First-principles data

rhombohedral zirconium oxide (Zr3O) (space group R-3c, rhombohedral), Sn_Zr center, 1 in 24 by r²SCAN => lattice constant a 5.652 Å, lattice constant c 15.57 Å, mean distance from the doped site to its 2 nearest neighbours 2.698 Å, change in volume per atom 0.221 %
ilmenite lithium niobate, Bi_Nb center, 1 in 8 by r²SCAN => lattice constant a 5.246 Å, lattice constant c 14.26 Å, mean distance from the doped site to its 6 nearest neighbours 2.116 Å, change in volume per atom 1.639 %
tetragonal indium gallium arsenide (InGa4As5) (space group I-4m2, tetragonal) by HSE06 => lattice constant a 4.076 Å, lattice constant c 28.89 Å, density 5.317 g/cm³, mean distance to the nearest neighbour 2.484 Å, shortest distance between two atoms 2.467 Å
rhombohedral scandium indium sulfide (ScInS2) (space group R-3m, rhombohedral), Cd_In center, 1 in 7 by r²SCAN => lattice constant a 3.751 Å, lattice constant c 22.13 Å, change in volume per atom -1.048 %